Simulation summary

Task: estimate the r²SCAN result for Ta$_7$Nb$_5$ (No. 65).
Answer: density of states at the Fermi energy including spin-orbit interaction 1.34 per eV per atom and SOC-corrected cohesive energy 7.03 eV/atom